According to r²SCAN, Ca6Sc2O9 (P-31m) has a bulk modulus of 118 GPa.
According to r²SCAN, spinel LiIr2O4 has a formation energy of -1.03 eV/atom.